{"formula": "InSiTe3", "sg": "No. 162", "case": "+0.8% (0001) biaxial strain", "xc": "rVV10", "volume [Å³ per atom]": 33}
{"formula": "AgAlCs2F6", "sg": "No. 225", "xc": "PET-MAD-S 1.6 (machine-learned potential)", "volume [Å³ per atom]": 16}
{"formula": "AsS2Sc3Se4", "sg": "No. 8", "case": "+0.75% [010] uniaxial strain", "xc": "MACE-MPA-0+D3(BJ) (machine-learned potential)", "volume [Å³ per atom]": 22}
{"formula": "AuHf2Ni", "sg": "No. 99", "xc": "r²SCAN", "volume [Å³ per atom]": 18}
{"formula": "Bi3Br2ISr6", "sg": "No. 12", "case": "+4.5% (001) biaxial strain", "xc": "MACE-MPA-0 (machine-learned potential)", "volume [Å³ per atom]": 43}
{"formula": "Ag2Br2HgI2", "sg": "No. 1", "case": "+1.5% (010) biaxial strain", "xc": "AM05", "volume [Å³ per atom]": 35}
{"formula": "IrSr2Zn", "sg": "No. 38", "xc": "LDA", "volume [Å³ per atom]": 25}
{"formula": "In3Al3As2Sb4", "sg": "P3m1", "xc": "r2SCAN+SOC", "volume [Å³ per atom]": 30}
{"formula": "ordered Y2Se2.5S0.5", "sg": "No. 2", "xc": "GGA-PBEsol", "volume [Å³ per atom]": 27}
{"formula": "InAl3P2As2", "sg": "P-4m2", "case": "-1% uniaxial strain along [110]", "xc": "GGA-PBEsol", "volume [Å³ per atom]": 23}
{"formula": "Ti2TaZrN4", "sg": "I4/mmm", "xc": "r²SCAN", "volume [Å³ per atom]": 10}
{"formula": "GeZn", "sg": "No. 8", "xc": "GGA-PBEsol", "volume [Å³ per atom]": 19}